{"compound": "orthorhombic SnCu₃", "space_group": "Pmmn", "system": "D0ₐ-type (b < c < a), shear on the (010) plane in the [100] direction, all other stresses relaxed to zero", "method": "r2SCAN meta-GGA", "lowest vibrational frequency of a small supercell strained 14% in shear (rigid translations removed, imaginary shown as negative) [THz]": 1.72}